Calculated properties

Compound & Space group & Case & Functional & Remark & Result \\
\hline
Al$_{3}$GaSb$_{4}$ & Pmm2 & at 2 gigapascals & GGA-PBEsol & - & volume per atom 26 A^3/atom \\
La$_{2}$O$_{6}$RuV & P4/mmm & - & LDA & - & spin polarisation near the Fermi level 49.36 % \\
CrGeTe$_{3}$ & - & free-standing 2D crystal, strained +3.6% along both in-plane axes & HSE06 & doubtful: the step to a band edge, which was taken from another method's bands, may not hold here & conduction band minimum below the vacuum level 4.4 eV \\
Ge$_{5}$Li$_{13}$ & P$\bar{3}$m1 & - & LDA & - & formation enthalpy -0.4 eV per atom \\
GeSc$_{2}$Te$_{4}$ & - & free-standing 2D crystal & PW91 & doubtful & work function Φ 5.0 eV \\
CdHg$_{2}$Te$_{3}$ & Imm2 & ε$_{biax}$ = +2.4% in the (001) plane, all other strains zero & MACE-MPA-0 (machine-learned potential) & - & elastic strain energy 10.16 meV atom⁻¹; avg. in-plane stress (+ = tension) 1.792 GPa \\
As$_{17}$Co$_{6}$La$_{6}$ & I$\bar{4}$3m & - & GGA-PBE & - & formation enthalpy -0.7 eV per atom \\
CGe$_{4}$Sn$_{3}$ & P3m1 & (10$\bar{1}$0) biaxial strain, ε = -2.25% & GGA-PBE & - & lattice parameter c 13.37 Å; density 5.673 g/cm^3; ⟨d$_{NN}$⟩ 2.389 Å; distance from germanium to the closest atom in its first coordination shell 2.019 Å; distance from germanium to the furthest atom in its first coordination sphere 2.645 Å; (10$\bar{1}$0) out-of-plane strain 1.529 % \\